Computed values

CuNb [P2/m] by vdW-DF3-opt2 -> volume per atom 14.7 Å³/atom